Within r²SCAN, a (100) slab of B2CsO12Rb2Ta3 (Amm2) is found to have a surface energy γ of 0.86 J m-2.
A (011) slab of IrO3Sr (Cmcm) was studied in r²SCAN, where its surface energy γ equals 1.26 J m-2.
Within HSE06, of the electrons alone, at long wavelengths, Al2MgO10Ti3 (Amm2) is found to have a refraction index of 1.984 and a birefringence δ of 0.077.
Al2BeGeN4 (I-42m) (temperature: 300) was studied in Boltzmann equation in PET-MAD, on a structure that the potential relaxed and DFT didn't, where its fractional contribution of the wave-like channel to κ_ph at T = 300 K from the BTE using a machine-learning potential (MLP) equals 0.18 %, its four-phonon scattering fraction for heat-carrying phonons at 300 K (BTE, MLIP) equals 1.6 %, its MFP below which phonons contribute 50% of κ_lat at 300 K (ML potential, BTE) equals 208.4 nm, its κ_L along a at 300 K (MLIP, BTE) equals 91.84 W/(m K), its lattice thermal conductivity along the b axis at 300 K from the Boltzmann transport equation with a machine-learning potential equals 91.84 W/(m K) and its lattice contribution to the c-axis thermal conductivity at 300 K from Boltzmann transport theory with a machine learning potential (MLP) equals 84.59 W/(m K).
B16Cs2F24N16Si3Sn5 (P1) (gap: HSE06, wavelength: 589, thickness: 500) was studied in an independent-particle absorption spectrum (r2SCAN, shifted to HSE06's gap), where its calculated energy of the absorption threshold above the fundamental gap equals 0.22 eV, its real refractive index (589 nm) equals 1.62 and its optical birefringence at 589 nm equals 0.151.
K3W2Cl9 (P63/m) was studied in r2SCAN+U+rVV10, where its formation enthalpy equals -1.60 eV/atom. As measured, it has a formation enthalpy of -1.743 eV/atom (298 K, combustion and solution calorimetry).
BaSn2Te3 (P-3m1) was studied in r2SCAN+rVV10, where its calculated E_g equals 0.92 eV.
tetragonal PdO (P42/mmc) was studied in HSE06, where its total magnetic moment per atom equals 0.00 μ_B/atom.